Calculated properties

## gas-phase reaction e + BBrI2 → BI2 + Br⁺ + 2e
ωB97M-V//ωB97X-D3(BJ) results
remark: not checked against measurements
0 K thermochemical limit for the reaction: 15.90 eV